Calculated properties

r2SCAN+rVV10 run on amorphous Si3N4 with surface densities of 4.3 NH2 and 4.3 NH per nm², reaction N-H* + SiMe2(nBu)(NMe2) → N-SiMe2(nBu)* + HNMe2 (SiMe2(nBu)(NMe2) = butyl(dimethylamino)dimethylsilane), A = 2.33 nm² per cell (remark: its edge-sharing tetrahedra may be unusually reactive; one patch of a glass that a learned potential made; the slab has a lower form) finished: Si-N distance of the bond formed in the reaction, in the product geometry = 1.74 angstrom
r2SCAN+rVV10 run on α-cristobalite SiO2(101) with 4.9 NH2 per nm², reaction NH2* + aniline → NHPh* + NH3, 1.63 nm² cell (remark: the slab has a lower form; the surface is metastable, as it has a lower form) finished: Si-N distance of the bond formed in the reaction, in the product geometry = 1.71 angstrom